[r2SCAN+rVV10] Cr2Al3 (space group P4132), (001) surface, 12.9 Å film (remark: doubtful): density of electronic states g(E) within roughly 0.2 eV on either side of the Fermi level = 0.437 states/eV per atom, spin polarization near EF = 9.16 %, largest on-site spin moment = 3.975 Bohr magnetons
[r2SCAN] trigonal AuInPd₂Sn₂ (space group P3̄m1), (101̄0) face, 4.0-Å-thick slab: specific surface energy = 0.61 J/m²
[r2SCAN] C11b AlCr₂, Cr-site Mo (Mo_{Cr}), 10% Mo doping: lattice constant a = 2.962 Å, length of lattice vector c = 8.678 Å, mean distance between the dopant and its 4 nearest neighbours = 2.455 Å, ΔV/V (per-atom volumes) = 2.771 %
[optB86b-vdW] HfTaSe2Te2 (space group Cm), sheet, 3 layers: density of electronic states g(E) within roughly 0.2 eV on either side of the Fermi level = 0.487 states/eV per atom
[r2SCAN+D3(BJ)] melilite-type Be₂O₇SiY₂, (100) face, 10.9-Å-thick slab: VBM depth below vacuum = 5.99 eV
[HSE06] TiNbW2N4 (space group Amm2), O substituting for N (next to 2 Nb, 1 Ti and 3 W), 1 in 12 (remark: doubtful: it includes the strain energy of another functional's geometry): substitutional energy = 0.31 eV
[LDA] monoclinic Cd₂PbSe₄Zn (space group Cm), (010) face, 6.4-Å-thick slab: CBM depth below vacuum = 3.90 eV
[PET-OMat-S (machine-learned potential)] IrO2 (space group P42/mnm), Zr substituting for Ir, 1 in 8: substitutional energy = -6.93 eV
[HSE06] tetragonal Cu₈In (space group I4/mmm), (100) face, 7.8-Å-thick slab (remark: doubtful: it includes the strain energy of another functional's geometry): specific surface energy = 1.38 J/m²
[LDA] LiPtIn2 (space group Fm-3m), neutral Li vacancy, 32-atom cell, from the pure elements (remark: doubtful: it includes the strain energy of another functional's geometry): formation enthalpy = 0.68 eV
[AM05] hexagonal Co₃VZr₂ (space group P6₃/mmc), (101̄0) face, 13.0-Å-thick slab: WF = 3.07 eV
[r2SCAN] rhombohedral Hf₃N₃Zr (space group R3m), (112̄0) face, 4.8-Å-thick slab: theoretical band gap = 0.00 eV
[r2SCAN+D3(BJ)] monoclinic Br₃Rh (space group C2/m), two-dimensional (2D) nanosheet, 1L: theoretical direct band gap = 1.851 eV
[r2SCAN+SOC] monoclinic Ag₂Ca₄Sr (space group P2₁/m): formation energy from the elements = -0.16 eV atom⁻¹
[PBEsol] rhombohedral Ga₈MgPd₆ (space group R3̄), (0001) face, 10.3-Å-thick slab: specific surface energy = 1.24 J/m²
[HSE06] HfTi3VN5 (space group R3m), Mn substituting for V, 1 in 4: net magnetic moment of the simulation cell (spin only) = 10.13 Bohr magnetons, largest on-site spin moment = 4.171 Bohr magnetons
[HSE06] tetragonal In₅IrZr (space group P4/mmm), neutral Zr self-interstitial (Zrᵢ), 28-atom host supercell, chemical potentials taken from the elemental phases (remark: doubtful: it includes the strain energy of another functional's geometry): formation enthalpy = 1.30 eV
[LDA] orthorhombic AgAuIn₂Nb₂ (space group Amm2) (remark: doubtful: it includes the strain energy of another functional's geometry): formation energy referenced to the P63/mmc phases of NbAuIn and NbAgIn = -0.113 meV per atom
[PBEsol] Si2CGe (space group Cm), neutral Ge-on-Si antisite (site 8 of 8), 48-atom cell, from the pure elements (remark: doubtful: the cell isn't fully relaxed): formation enthalpy = 0.48 eV
[HISS] CrB-type BNi, Ni-site As (As_{Ni}), 1 in every 12 substituted: density of electronic states g(E) within roughly 0.4 eV on either side of the Fermi level = 0.241 states/eV per atom
[PBEsol] Hf2FePtSb2 (space group I-42d), (110) surface, 6.6 Å film: net magnetization = 0.10 μ_B/atom
[HSE06] orthorhombic Pb₂Pt₃Zn (space group Cmcm): cell volume per atom = 20.1 Å³/atom
[MACE-MPA-0 (machine-learned potential)] CaCuBi (space group P63mc): cell volume per atom = 23.9 Å³/atom
[r2SCAN+rVV10] MgVO3 (space group Cmcm), Au substituting for V, 16.7% Au: net magnetic moment of the simulation cell (spin only) = 2 Bohr magnetons, largest on-site spin moment = 0.753 Bohr magnetons
[r2SCAN] wolframite-type MgMoO₄ (space group P2/c), Mo-site Ag (Ag_{Mo}), 25% Ag doping: lattice constant a = 4.660 Å, b-axis length = 5.659 Å, length of lattice vector c = 4.985 Å, mean distance between the dopant and its 4 nearest neighbours = 1.982 Å, ΔV/V (per-atom volumes) = 0.679 %
[HSE06] rhombohedral AuBa₂BrO₂ (space group R3̄m), (112̄0) face, 6.4-Å-thick slab: specific surface energy = 0.47 J/m²
[r2SCAN] tetragonal Au₅Ba₂Ge₃ (space group P4̄m2), neutral Ar interstitial defect (Arᵢ), 30-site supercell: density of electronic states g(E) within roughly 0.4 eV on either side of the Fermi level = 0.307 states/eV per atom
[AM05] cubic Al₃Co₂Si (space group Fd3̄m), neutral C interstitial defect (Cᵢ), 24-site supercell: density of electronic states g(E) within roughly 0.4 eV on either side of the Fermi level = 0.461 states/eV per atom
[rMS-RPBEl] orthorhombic Mg₅Si₃Sr₂ (space group Cmm2), Sr-site K (K_{Sr}) (12-fold site), 1 in every 6 substituted: density of electronic states g(E) within roughly 0.4 eV on either side of the Fermi level = 0.268 states/eV per atom
[HISS] tetragonal Co₂MoTi₃ (space group P4/mmm), (101) face, 11.4-Å-thick slab: density of electronic states g(E) within roughly 0.2 eV on either side of the Fermi level = 0.448 states/eV per atom
[LDA] rhombohedral Ga₂Pt₂ScZn₂ (space group R3̄m): theoretical band gap = 0.00 eV
[HSE06] NiAs-type CoSb (space group P6₃/mmc), (112̄0) face, 9.6-Å-thick slab: theoretical band gap = 0.00 eV